Computed values

* Ir(111)-(2×2) with 0.25 ML of O in fcc sites, surface Ir atom (bonded to 9 Ir, and to S of the adsorbate; 1.2 Å below the adsorbate-free surface's top heavy atom) beside intact adsorbed COS, adsorbate coverage of 0.98 per nm²: r²SCAN+rVV10 (remark: at best metastable, as a reacted form is lower) shortest Ir–Ir bond length 2.71 Å, maximum bond distance r_max(Ir–Ir) 2.77 Å, Ir–S bond length to the adsorbate 2.29 Å